At the HSE06 level, Ba$_{3}$OS$_{2}$ (#164) (P-3m1 order with 17% unlike pairs) shows a calculated energy gap of 3.0 eV.
At the PBEsol+DMFT level, Pd2Te (P63/mmc) shows a calculated energy gap of 0.0 eV.